| crystal | symmetry | system | theory | remark | result |
|---|---|---|---|---|---|
| a-Al2O3 slab with 7.2 surface OH per nm² | - | reaction OH* + PhPO3H2 → C6H6O3P* + H2O (PhPO3H2 = phenylphosphonic acid), surface cell area 1.11 nm² | rev-vdW-DF2//r2SCAN+rVV10 | not checked against measurements; one patch of a glass that a learned potential made; the slab has a lower form | reaction energy to the adsorbed products, relative to the separated reactants -2.18 eV; overall energy change of reaction from isolated reactants to isolated products -1.15 eV; by-product desorption energy 1.03 eV |
| Si4O5N2/Si(001) stack | - | interstitial H (charge -1; 1.9 Å into the Si from the interface; nearest its centre are H at 0.0 Å, Si at 1.7 Å and Si at 1.8 Å) in a stack | PBEsol on HSE06 geometries | atoms' shifts narrowly missed their lab check; one small model of the interface | defect-induced chemical shift of the silicon 2p binding energy (initial state, one atom, higher-valued of 2 environments at 2.6 Å from the defect centre) -0.43 eV; initial-state Si 2p BE with the defect minus that without it, for one atom 2.8 Å from the defect center -0.42 eV; initial-state Si 2p BE with the defect minus that without it, for one atom 3.0 Å from the defect center -0.28 eV; initial-state O 1s BE with the defect minus that without it, for one atom 3.2 Å from the defect center -0.34 eV; initial-state O 1s BE with the defect minus that without it, for one atom 3.4 Å from the defect center -0.85 eV; initial-state Si 2p BE with the defect minus that without it, for one atom 3.9 Å from the defect center -0.70 eV |
| In-Ga-Zn oxide (amorphous, 1:2:1 metal atomic ratio) | - | O atom (bonded to 1 In and 2 Ga; 2.92 Å from the defect) at an O vacancy (charge 0; the missing O was bonded to 1 In, 2 Ga and 1 Zn; nearest metals Ga at 1.6 Å, In at 1.6 Å, Zn at 1.9 Å, Ga at 3.2 Å and Ga at 3.2 Å) | HSE06 on r2SCAN geometries | such values missed their lab check; a learned potential made the glass; includes a lasting rearrangement of the glass | C_Q(¹⁷O) 5.45 MHz |
| gaseous Mo(CO)3(PH3) | - | name: tricarbonyl(phosphine)molybdenum | binary-encounter-Bethe (BEB) theory on Hartree-Fock orbitals with an ωB97M-V threshold | not checked against measurements; Hartree-Fock's electronic state may differ from DFT's | electron-impact TICS at 50 eV 17.0 Å²; electron-impact TICS at 70 eV 18.2 Å²; electron-impact TICS at 100 eV 18.0 Å²; electron-impact TICS at 200 eV 14.6 Å²; electron-impact TICS at 500 eV 8.79 Å²; electron-impact TICS at 1000 eV 5.39 Å² |
| clean RuAl(110) slab | - | O atom (bonded to C and Ti, and to Ru of the surface) of intact adsorbed Ti(OMe)4, surface coverage 1.00 nm⁻² | r2SCAN ΔSCF on r2SCAN+rVV10 geometries | its lab check passed, but had no case like this | binding energy Eb of the oxygen 1s level with respect to the Fermi energy after calibration to one experimental line 531.10 eV |
| fcc Ir Σ3(111)[1-10] symmetric tilt GB (coherent twin) with Ti solute | - | substitutional (Ir replaced), solute loading 3.12 atoms per nm² | DFT-r2SCAN | - | nearest-neighbor Ti-Ir distance (shortest) 2.69 Å; Ti solute Bader net charge 1.61 e; increase in normal expansion over the pure, solute-free grain boundary 0.00 Å |
| Al(CH3)3(ads) on F-precovered Mo(110) with an F areal density of 10.7 × 10^14 cm⁻² | - | supercell area of 1.12 nm² | RPBE//rev-vdW-DF2 | the same calculation in rev-vdW-DF2 missed its lab check on clean surfaces; the layer rearranges into a higher form than its reference, and a lower one may exist; the layer has a lower arrangement that the search missed | binding energy to the surface (negative if bound) -0.17 eV |
| amorphous Ga2O3 | - | O atom (bonded to 3 Ga; 2.62 Å from the defect) at an O vacancy holding two H (charge 0; as two H on metals; the missing O was bonded to 3 Ga; nearest metals Ga at 1.8 Å, Ga at 1.8 Å, Ga at 2.5 Å, Ga at 3.1 Å and Ga at 3.5 Å) | LAK on r2SCAN geometries | such values missed their lab check; a learned potential made the glass | C_Q(¹⁷O) 5.29 MHz |
| TlTe | I4/mcm | r2SCAN structure | r2SCAN + SOC + Boltzmann transport with a constant mean free path | not checked against measurements; without dispersion, so weakly bound layers or chains may lie too far apart | orbital contribution to the transverse MR ratio (3-axis avg., B·λ = 100 T·nm) 2.7 %; orbital contribution to the transverse MR ratio (3-axis avg., B·λ = 1000 T·nm) 49 %; longitudinal orbital MR (three-axis average, field × mean free path = 100 T nm) 1.4 %; longitudinal orbital MR (three-axis average, field × mean free path = 1000 T nm) 12 % |
| 3C-CSi | #216 | Al in an interstitial position (Al_i), charge state +3 | DFT-PBEsol | - | radial distance R of the 4 nearest C atoms from Al 1.89 Å; Al–C bond-stretching stiffness for each of the 4 C atoms closest to Al 12.1 eV/Å²; radial distance R of the 6 nearest Si atoms from Al 2.37 Å; Al–Si bond-stretching stiffness for each of the 6 Si atoms closest to Al 9.3 eV/Å² |
| alpha-cristobalite SiO2 (101) surface, single silanol coverage 4.9 /nm² | - | reaction O-Sn(NMe2)3* + NH2 → O-Sn(NMe2)2(NMeCH2)* + NH3 (hydrogen abstraction by a radical; following O-H* + Sn(NMe2)4 → O-Sn(NMe2)3* + HNMe2; the grafted Sn is bonded to one O of the surface), 1.63 nm² supercell | RPBE//r2SCAN+rVV10 | not checked against measurements; a lower path may exist; depends on whether the radical takes a hydrogen bond | forward reaction barrier from the adsorbed state -0.02 eV; ΔE‡ measured from the infinitely separated reactants -0.11 eV; backward barrier from the adsorbed products 0.71 eV; overall energy barrier including desorption (largest rise from any state to a later one) 0.00 eV |
| hydrogenated amorphous silicon carbonitride (SiCN:H) with 39% H (modelled as Si36N22C28H54) | - | reaction Si-H + HF → Si-F + H2 of one molecule with one Si-H bond, at one 1.49 Å bond picked for a low transition state, with the attacked Si bonded to 1 H, 2 N and 1 C, and the leaving H to 1 Si | r2SCAN+rVV10 | the glass is a bond-switching model | ZPE correction to the energy of the unreacted molecule next to the bond (relative to the free gas and bare glass) 0.05 eV; ZPE-corrected minus uncorrected reaction energy (relative to the free gas and the empty glass, by-product released to the gas phase) -0.14 eV |
| (2×2)-O_hcp/Ru(0001) at θ_O = 0.25 | - | O atom (bonded to C, and to Ru of the surface) of intact adsorbed acetic acid, surface coverage 0.99 nm⁻² | r2SCAN on r2SCAN+rVV10 geometries | - | ground-state QTAIM charge of O -1.21 e; Bader atomic charge q(O) in the core-hole final state, hole charge counted -0.74 e; adsorbate Bader electron gain in the core-hole state (overstates charge transfer) 0.52 |
| a-TiO2 slab with 4.1 surface OH per nm² | - | H2O adsorbed on a full inhibitor layer of acetylacetone (enol) (bound by Hacac + OH* → C5H7O2* + H2O; 2.0 per nm²), surface cell area 1.46 nm² | transition-state theory on HSE06-D3(BJ)//r2SCAN+rVV10 | r2SCAN+rVV10 missed its lab check on layers' densities and losses; one patch of a glass that a learned potential made | molecular desorption activation energy from the local Arrhenius slope at 250 °C 0.56 eV; log10 of the rate coefficient for molecular desorption in s⁻¹ at 150 °C 9.2; log10 of the rate coefficient for molecular desorption in s⁻¹ at 250 °C 10.5; log10 of the rate coefficient for molecular desorption in s⁻¹ at 350 °C 11.3; log10 of the rate coefficient for molecular desorption in s⁻¹ at 450 °C 11.9 |
| the gas-phase ion-pair formation e⁻ + RhCp(CO)(PH3) → Rh(CO)(PH3)⁺ + Cp⁻ + e⁻ | - | - | r2SCAN-D4//ωB97X-D3(BJ) | not checked against measurements; a ground state's spin is unsure | thermodynamic threshold energy at 0 K 8.95 eV |
| bare Co(0001) slab | - | tetrakis(dimethylamido)zirconium adsorbed, 0.84 nm² supercell, gas pressure 10 Pa | transition-state theory on optB88-vdW//r2SCAN+rVV10 | not checked against measurements; crowded by its periodic images | log10(θ) at adsorption-desorption equilibrium for the intact molecule, 250 °C, reactions ignored 0.0 |
| amorphous In-Ga-Zn oxide (In:Ga:Zn = 1:3:2) | - | O atom (bonded to 1 In and 3 Zn at 2.01 to 2.12 Å), defect-free, quenched sample 4 | LAK on r2SCAN geometries | such values missed their lab check; a learned potential made the glass | C_Q(¹⁷O) -2.90 MHz |
| H_O (one H on an O site) in amorphous In-Ga-Zn oxide with In:Ga:Zn = 5:1:3 | - | mean over 4 sites with 3×In + 1×Zn around each | DFT-HSE06 | a learned potential made the glass; not checked against measurements; in r2SCAN it would probably ionise first at some sites | Ea,min of a single metal-to-metal H hop, q = +1 1.83 eV |
| SnO2 (P42/mnm) with Nb on 3.12% of the Sn sites (8.6×10²⁰ cm⁻³) | - | periodic array of neutral dopants, at the undoped r2SCAN lattice, no spin-orbit coupling | LAK on r2SCAN geometries | not checked against measurements; dopant states pin the Fermi level, so the carrier count is an estimate | mean energy of the second-lowest majority-spin Nb d level in the conduction band (above the valence band edge) 4.43 eV; bottom of the second-lowest majority-spin Nb d level in the conduction band (above the valence band edge) 4.16 eV; top of the second-lowest majority-spin Nb d level in the conduction band (above the valence band edge) 4.58 eV; filling of the second-lowest majority-spin Nb d level in the conduction band 0.0 %; share on Nb of the second-lowest majority-spin Nb d level in the conduction band 71 % |
| subsurface boron occupying an interstitial position in Si-terminated CoSi2(111) | - | B areal density 2.0 nm⁻², energetically preferred site in the top 2.58 Å of the solid | rev-vdW-DF2 | metastable, as a structure with a displaced host atom lies over 1 eV lower | maximum host-atom displacement Δr_max 0.68 Å; host deformation energy 1.10 eV |
| TiN (100), bare | - | reaction Ru(EtCp)2 → C14H17Ru* + H* (by C-H scission, on the surface's metal atoms; Ru(EtCp)2 = bis(ethylcyclopentadienyl)ruthenium) at a full inhibitor layer of butanal (bound by butanal → C4H7O* + ½ H2; 5.6 per nm²), less one molecule per cell,, surface cell area 1.78 nm² | r2SCAN+rVV10 | an unconfirmed saddle | atoms-in-molecules (AIM) charge of the reacting C atom at the transition state -0.29 e; atoms-in-molecules (AIM) charge of the reacting H atom at the transition state -0.19 e |
| pair of neutral Ag and Hg atoms in vacuum | - | lowest state identified, atoms colliding head-on, vs. initial relative kinetic energy | scalar-relativistic r2SCAN | not checked against measurements | internuclear separation at closest approach for E = 1000 eV 0.755 Å; internuclear separation at closest approach for E = 3000 eV 0.555 Å |
| HfO2 in the polar orthorhombic Pca2_1 structure with Al replacing 12.5% and Ti replacing 6.25% of the cations, charge-balanced by vacancies on 3.12% of the O sites | - | 0 GPa, Hf26Al4Ti2O62 quasirandom supercell, single configuration, single domain, 1-axis on the long axis, 3-axis on the polarization vector as defined from cubic fluorite | r2SCAN+rVV10 | not checked against measurements; the polar phase is strongly distorted | stiffness tensor element c44 70 GPa; stiffness tensor element c55 37 GPa; stiffness tensor element c66 86 GPa |
| non-crystalline InGaZnO4 | - | O atom (bonded to 2 In, 1 Ga and 1 Zn; 3.45 Å from the defect) at an O vacancy (charge +2; the missing O was bonded to 2 In and 1 Zn; nearest metals In at 2.0 Å, In at 2.1 Å, Zn at 2.8 Å, Zn at 3.5 Å and Ga at 3.6 Å) | DFT-r2SCAN | not checked against measurements; a learned potential made the glass; includes a lasting rearrangement of the glass; without the cell's charged background, about 0.2 eV higher per unit of positive charge; with the core hole its sign may differ | initial-state O 1s core-level binding energy shift relative to the O average in the defect-free film 0.65 eV; initial-state chemical shift of the O 1s XPS binding energy from the same atom's defect-free value 0.07 eV |
| gas-phase electron-impact dissociative ionization ZrF4(AsH3) + e⁻ → F⁺ + ZrF3(AsH3) + 2e⁻ | - | - | PBE0-D3(BJ)//ωB97X-D3(BJ) | not checked against measurements | thermodynamic threshold energy at 0 K 23.98 eV |
| clean stepped Si(001)-2×1 with rebonded SB steps | - | reaction SiHCl3(g) → SiCl3* + H* (dissociative adsorption) at two neighbouring rebonded atoms at a step's foot (bare Si and bare Si), 4.73 nm² supercell | transition-state theory on r2SCAN+rVV10 | this method missed its lab check on barriers; a structure isn't fully relaxed; the steps were kept buckled, though a level form with spins is lower in some methods | decadic logarithm of the rate per available site in 1/s, from the gas phase over the barrier, at 1 Torr and 400 °C 3.9; decadic logarithm of the rate per available site in 1/s, from the gas phase over the barrier, at 1 Torr and 600 °C 3.4; decadic logarithm of the rate per available site in 1/s, from the gas phase over the barrier, at 1 Torr and 800 °C 3.1; decadic logarithm of the rate per available site in 1/s, from the gas phase over the barrier, at 1 Torr and 1000 °C 3.0; log10[k(400 °C)/s⁻¹], starting from the adsorbed state 11.6; log10[k(600 °C)/s⁻¹], starting from the adsorbed state 11.7 |
| transfer of one I atom from SiI3N(C(CH3)(NCH(CH3)2))(CH(CH3)2)* to the Si-terminated NiSi2(111) surface, leaving SiI2N(C(CH3)(NCH(CH3)2))(CH(CH3)2)* | - | - | rev-vdW-DF2 | this method missed its lab check; a lower, chelated state may have been missed; the barrier may be too low, as DFT didn't follow the whole path | forward activation barrier from the adsorbed reactant 0.26 eV |
| decomposition of adsorbed Rh(cyclo[C(CHCH3)CHCHCHCH])(1,5-cyclooctadiene) to adsorbed Rh(1,5-cyclooctadiene) and adsorbed cyclo[C(CHCH3)CHCHCHCH] on the (111) surface of rhodium | - | cod: 1,5-cyclooctadiene | harmonic transition-state theory on rev-vdW-DF2 | this method missed its lab check on barriers | log10 k_fwd (s⁻¹) at 200 °C 12.8; log10 k_fwd (s⁻¹) at 300 °C 12.9; log10 k_fwd (s⁻¹) at 400 °C 12.9; log10 of the reverse rate coefficient in s⁻¹ per surface site at 300 °C, for unit coverages of the reacting species 6.1 |
| N2OSi2 | #36 | vacancy on the Si sublattice (VSi), net magnetization 0 μB (q = 0), 1 μB (q = -1), metastable geometry for q = -1 | DFT-HSE06 | one charge is never the lowest (negative U); such values missed their lab check | E_rel (q = 0, from the q = -1 geometry) 1.14 eV; dimensionless Huang–Rhys coupling constant S for the defect relaxing in charge state 0 from its charge -1 geometry 15; effective vibrational energy ħΩ of the charge 0 state along the 0/-1 configuration coordinate 67 meV; E_rel (q = -1, from the q = 0 geometry) 1.16 eV; dimensionless Huang–Rhys coupling constant S for the defect relaxing in charge state -1 from its charge 0 geometry 16; effective vibrational energy ħΩ of the charge -1 state along the 0/-1 configuration coordinate 65 meV |
| Dy-substituted wurtzite AlN (8.33% cation-site substitution) | - | zero external stress, random alloy modelled by one Al44Dy4N48 SQS, no domain walls | DFT-r2SCAN | not checked against measurements | stiffness tensor element c11 357 GPa; stiffness tensor element c12 138 GPa; stiffness tensor element c13 113 GPa; stiffness tensor element c33 332 GPa; stiffness tensor element c44 109 GPa |
| W_6/1T-PtSe2 (monolayer) | - | prior to any reaction with the substrate | r2SCAN+rVV10 | this method missed its lab check; a larger cell may hold a lower, longer shape; rests on an intact structure that is metastable against reacting with the surface; the flat form isn't level | energy of the heaped or upright form less the flat-lying form -3.25 eV |
| breaking of the Ge-O bond in a cluster model of SiGe, GeH2(SiH3)-OH, on reaction with HF in the aqueous phase | - | explicit solvation by 3 further H2O, 1 mol dm⁻³ etchant, by an associative mechanism | ωB97M-V/SMD//B3LYP-D4 | this method missed its lab check | ΔG‡ component at 25 °C from the electronic energy in vacuum 44.2 kJ mol⁻¹; implicit solvation term in ΔG‡ (25 °C) -33.3 kJ mol⁻¹; ΔZPVE term in ΔG‡ (25 °C) 1.6 kJ mol⁻¹; thermal enthalpy contribution to ΔG‡ at 25 °C -2.3 kJ mol⁻¹; contribution of the entropy of activation to ΔG‡ at 25 °C (−TΔS‡) 53.6 kJ mol⁻¹ |